Computed values

Compound; Space group; Functional; Result
Rb2TeCl6; #87; LDA; "shear modulus (Hill average) 9.37 GPa; Young's modulus (Hill average) 24.62 GPa; elastic constant C11 37.88 GPa; elastic constant C12 11.92 GPa; elastic constant C13 17.82 GPa; elastic constant C33 28.30 GPa"
KN3; #166; PET-OMAD-S (machine-learned potential); "shear modulus (Hill average) 3.77 GPa; Young's modulus (Hill average) 10.50 GPa; elastic constant C11 21.94 GPa; elastic constant C12 7.69 GPa; elastic constant C13 15.41 GPa; elastic constant C33 44.25 GPa"
InCdTlBr6; #149; MACE-MPA-0 (machine-learned potential); "shear modulus (Hill average) 5.67 GPa; Young's modulus (Hill average) 14.93 GPa; elastic constant C11 29.13 GPa; elastic constant C12 14.67 GPa; elastic constant C13 8.52 GPa; elastic constant C33 13.42 GPa"
LiSr2O2Br; #166; GGA-PBEsol; "shear modulus (Hill average) 18.60 GPa; Young's modulus (Hill average) 49.80 GPa; elastic constant C11 87.85 GPa; elastic constant C12 38.71 GPa; elastic constant C13 30.38 GPa"
ZnBeS2; #31; PET-MAD-S 1.6 (machine-learned potential); "shear modulus (Hill average) 48.24 GPa; Young's modulus (Hill average) 121.1 GPa; energy relative to the I-42d structure 15.13 meV/atom; Poisson's ratio (Hill average) 0.255; longitudinal speed of sound in a polycrystal 6.558 km/s; transverse speed of sound in a polycrystal 3.761 km/s"
Ca2MgSbBi; #36; GGA-PBEsol; "shear modulus (Hill average) 23.24 GPa; Young's modulus (Hill average) 57.26 GPa; Poisson's ratio (Hill average) 0.232; longitudinal speed of sound in a polycrystal 3.681 km/s; transverse speed of sound in a polycrystal 2.174 km/s; elastic Debye temperature 232.3 K"
GaCa3N3; #123; HSE; "shear modulus (Hill average) 39.90 GPa; Young's modulus (Hill average) 101.9 GPa; elastic constant C11 150.3 GPa; elastic constant C12 23.19 GPa; elastic constant C13 46.95 GPa; elastic constant C33 150.9 GPa"
PtS2Cl2; C2/m; rVV10; "shear modulus (Hill average) 21.33 GPa; Young's modulus (Hill average) 54.05 GPa; Poisson's ratio (Hill average) 0.267"
AuGeAs; R3m; GGA-PBEsol; "shear modulus (Hill average) 27.21 GPa; Young's modulus (Hill average) 71.31 GPa; elastic constant C11 86.38 GPa; elastic constant C12 21.57 GPa; elastic constant C13 35.94 GPa"
CsNO3; #160; SevenNet-0 (machine-learned potential); "shear modulus (Hill average) 6.11 GPa; Young's modulus (Hill average) 16.23 GPa; elastic constant C11 26.15 GPa; elastic constant C12 12.46 GPa; elastic constant C13 12.17 GPa; elastic constant C33 18.14 GPa"
NbPdCu4; F-43m; PET-OMat-S (machine-learned potential); "shear modulus (Hill average) 73.68 GPa; Young's modulus (Hill average) 192.1 GPa; elastic constant C11 258.5 GPa; elastic constant C12 114.9 GPa; elastic constant C44 74.94 GPa; Poisson's ratio (Hill average) 0.303"
BaSnS3; C2/m; GGA-PBEsol; "shear modulus (Hill average) 17.87 GPa; Young's modulus (Hill average) 46.88 GPa; Poisson's ratio (Hill average) 0.312; longitudinal speed of sound in a polycrystal 3.745 km/s; transverse speed of sound in a polycrystal 1.958 km/s"
Al3CoIr2; #123; PET-OMat-S (machine-learned potential); "shear modulus (Hill average) 117.0 GPa; Young's modulus (Hill average) 295.8 GPa; elastic constant C11 349.1 GPa; elastic constant C12 137.9 GPa; elastic constant C13 140.7 GPa; elastic constant C33 343.9 GPa"
Zn2HgCdSe4; #38; PET-OMat-S (machine-learned potential); "shear modulus (Hill average) 20.15 GPa; Young's modulus (Hill average) 53.14 GPa; Poisson's ratio (Hill average) 0.319; longitudinal speed of sound in a polycrystal 3.588 km/s; transverse speed of sound in a polycrystal 1.851 km/s; elastic Debye temperature 206.2 K"
PtSnS3Se; #12; PET-OMAD-S (machine-learned potential); "shear modulus (Hill average) 24.08 GPa; Young's modulus (Hill average) 60.13 GPa; Poisson's ratio (Hill average) 0.249; longitudinal speed of sound in a polycrystal 3.459 km/s; transverse speed of sound in a polycrystal 2.001 km/s; elastic Debye temperature 234.2 K"
Ga2Li2Se3Te; #5; PET-OMat-S (machine-learned potential); "shear modulus (Hill average) 17.09 GPa; Young's modulus (Hill average) 43.67 GPa; Poisson's ratio (Hill average) 0.278; longitudinal speed of sound in a polycrystal 3.638 km/s; transverse speed of sound in a polycrystal 2.018 km/s; elastic Debye temperature 227.0 K"